ωB97X-D3(BJ) gives gaseous PtF(acac)⁺ (doublet, cation of: (acetylacetonato)fluoroplatinum) a Pt-F internuclear distance of 1.850 Å, a shortest centre–ligand Pt–O bond distance of 1.890 Å, a longest Pt(center)–O(ligand) distance of 1.929 Å, a smallest F–Pt–O bond angle of 92 °, a largest F–Pt–O bond angle of 173 ° and an O–Pt–O valence angle of 95 °.

ωB97X-D3(BJ) gives the pre-reaction complex of the gas-phase ligand exchange PtF₆ + SiH₂Cl₂ → PtClF₅ + SiH₂ClF (triplet state) a Pt–F separation for the bond that undergoes scission in the reaction of 2.09 Å, a bond order (Mayer) of the Pt–F bond broken on going from reactants to products of 0.29, a Si–Cl separation for the bond that undergoes scission in the reaction of 2.07 Å, a bond order (Mayer) of the Si–Cl bond broken on going from reactants to products of 1.05, a d(Pt–Cl) for the bond formed by the reaction of 4.89 Å and a Mayer bond order of the Pt–Cl bond formed in the reaction of 0.00.